formula  symmetry  case  measured  functional  result
C5Cl3BrOS  P21/c  -  -  HSE06+D3  calculated band gap 3.77 eV
ferroelectric lithium niobate  R3c  -  refractive index = 2.21 (at 1550 nm)  G0W0+BSE  binding energy of the lowest direct exciton 0.629 eV; energy of the lowest bright exciton 4.649 eV; refractive index at 589 nm with excitons 2.368
V$_{2}$Sc$_{2}$AsP$_{3}$O$_{16}$  Cm  spin-restricted  -  r2SCAN  energy relative to the ferromagnetic start 1358 meV per V atom
Fe4InGaN2  P-6m2  -  -  PBEsol+SOC  density of states within about 0.2 eV of the Fermi level 0.603 states/eV per atom; largest spin moment on one atom 0.840 μB; largest orbital moment on one atom, in size 0.002 μB
LaCrO4  No. 88  antiferromagnetic order between adjacent (001) planes  -  HSE06  calculated band gap 2.11 eV
NbCrF$_{6}$  P4/mmm  spin-restricted  -  r2SCAN  density of states within about 0.2 eV of the Fermi level 1.266 states/eV per atom; energy relative to the ferromagnetic start 2914 meV per Cr atom
Na2BaSrB2O6  Cm  +1% biaxial strain in the (100) plane  -  PET-OMAD-S (machine-learned potential)  volume 13.0 Å³/atom
SnZrTiS$_{6}$  R3  fixed TiVSnS$_{6}$ cell  -  HSE06  calculated band gap 1.05 eV